r2SCAN run on Ta2MoLi (P4/mmm, tetragonal) finished: V/N = 16.1 Å³ per atom
r2SCAN run on AgGaSe2O8 (C2/m) finished: V/N = 13.3 Å³ per atom